[ωB97X-D3(BJ)] gaseous NbF5(SMe2)⁻, doublet, anion of: (dimethyl sulfide)pentafluoroniobium: highest Hirshfeld spin population on one F atom = 0.06, Hirshfeld spin population on the dimethyl sulfide ligand = 0.03
[r²SCAN] WC (space group No. 187), structure type WC, tensile axis ∥ [2-1-13], other σij = 0: Young's modulus (at small strain) = 739 GPa
[r²SCAN+rVV10 on rescaled rev-vdW-DF2 geometries] inward P diffusion at stepped Rh(211), 1.4 phosphorus atoms per square nanometre, from its most stable site on the surface to its most stable site 2.15 to 4.3 Å down (remark: not checked against measurements; the slab may have a lower magnetic state; a lower route may have been missed): overall barrier (without zero-point energy) = 4.19 eV
[rev-vdW-DF2] cyclo[CCCHCHCHCH] adsorbed on Ru/Si-terminated CsCl-type RuSi(110) precovered with 12.3 Si per nm², lateral cell area: 0.97 nm²: shortest bond from adsorbate C to surface Si = 1.88 Å, longest C-C bond length within the adsorbate = 1.41 Å